H interstitial near the amorphous HfO2/monolayer WS2 interface, depth 0.4 Å in 1L-WS2 (from interface 1), 1 O neighbours at q = +1, 1 Hf neighbours at q = -1 / HISS (remark: one site in one model; one charge is only metastable; the same calculation in HSE06 missed its lab check) / trap energy above the valence band of 1L WS2, +1/0 transition: 4.19 eV